DFT results

| Crystal | Symmetry | Method | Computed band gap in the presence of spin-orbit coupling [eV] |
|---|---|---|---|
| La-Mn-Rh-Sn compound La₂MnRh₃Sn₄ | P4̄m2 | r2SCAN | 0.00 |